First-principles data

clean MgO(100), reaction Mg* + 2 HCl(g) + NH3(g) → Mg vacancy holding 2 H + MgCl2(NH3)(g) at a top Mg atom (originally bonded to 5 O), 1.41 nm² cell / HSE06-D3(BJ)//r2SCAN+rVV10 (remark: not checked against measurements) / energy of the overall reaction per atom removed -0.01 eV
bulk YF3 (Pnma), etch reaction YF3(s) + 3 Hacac(g) → Y(acac)3(g) + 3 HF(g) / RPBE//r2SCAN+rVV10 (remark: only r2SCAN+rVV10 has a lab check's verdict) / energy of the overall reaction per atom removed 1.99 eV
MgCl2(s) (R-3m), etch reaction MgCl2(s) + 2 HBr(g) → MgBr2(g) + 2 HCl(g) / RPBE//r2SCAN+rVV10 (remark: only r2SCAN+rVV10 has a lab check's verdict) / energy of the overall reaction per atom removed 1.35 eV
AlF3(s) (R-3c), etch reaction AlF3(s) + 3 H2(g) → AlH3(g) + 3 HF(g) / rev-vdW-DF2//r2SCAN+rVV10 (remark: only r2SCAN+rVV10 has a lab check's verdict) / energy of the overall reaction per atom removed 7.94 eV
surface-fluorinated monoclinic HfO2(-111) (F coverage: 18.3 atoms/nm²), reaction Hf* + 4 F* + 2 Si(CH3)3(OCH3)(g) → Hf vacancy + HfF2(OCH3)2(g) + 2 SiF(CH3)3(g) at a top Hf atom (originally bonded to already come out onto the surface, 6.3 Å from its site, and has 6 F), in a rebuilt form of the surface, 1.31 nm² cell / ωB97M-V//r2SCAN+rVV10 (remark: r2SCAN+rVV10 missed its lab check on which materials etch; the surface has many rebuilt forms, and lower ones may exist; the surface is metastable, as it has a lower form) / energy of the overall reaction per atom removed 2.67 eV
AgCl(s) (Fm-3m), etch reaction AgCl(s) + CH4(g) → Ag(CH3)(g) + HCl(g) / HSE06-D3(BJ)//r2SCAN+rVV10 (remark: only r2SCAN+rVV10 has a lab check's verdict) / energy of the overall reaction per atom removed 3.95 eV
adatom on Ir(111), reaction Ir* + 3 Hhfac(g) → Ir(hfac)3(g) + 1.5 H2(g) at the added Ir atom (originally bonded to 3 Ir), 1.59 nm² cell / r2SCAN+rVV10 (remark: not checked against measurements) / energy of the overall reaction per atom removed -1.28 eV
surface-chlorinated monoclinic HfO2(-111) (Cl coverage: 9.2 atoms/nm²), reaction Hf* + 4 Cl* + 2 NMe3(g) → Hf vacancy + HfCl4(NMe3)2(g) at a top Hf atom (originally bonded to 4 O and 3 Cl), 1.31 nm² cell / r2SCAN+rVV10 (remark: not checked against measurements; includes the strain of a crowded layer; may include a rearrangement of the surface) / energy of the overall reaction per atom removed -0.40 eV
β-ZrF4(100) with one added ZrF4 unit, reaction Zr* + 4 F* + 4 SiCl4(g) → ZrCl4(g) + 4 SiFCl3(g) at the added Zr atom (originally bonded to 6 F), 1.54 nm² cell / HSE06-D3(BJ)//r2SCAN+rVV10 (remark: r2SCAN+rVV10 missed its lab check on which materials etch) / energy of the overall reaction per atom removed 0.45 eV
LaF3(0001), reaction La* + 3 F* + 2 CH3COOH(g) → La vacancy + LaF(CH3COO)2(g) + 2 HF(g) at a top La atom (originally bonded to 9 F), 1.33 nm² cell / rev-vdW-DF2//r2SCAN+rVV10 (remark: r2SCAN+rVV10 missed its lab check on which materials etch) / energy of the overall reaction per atom removed 5.11 eV
NiCl2(s) (R-3m), etch reaction NiCl2(s) + HI(g) → NiClI(g) + HCl(g) / rev-vdW-DF2//r2SCAN+rVV10 (remark: only r2SCAN+rVV10 has a lab check's verdict) / energy of the overall reaction per atom removed 1.76 eV
MgF2(s) (P42/mnm), etch reaction MgF2(s) + CH4(g) → MgF(CH3)(g) + HF(g) / r2SCAN+rVV10 / energy of the overall reaction per atom removed 6.42 eV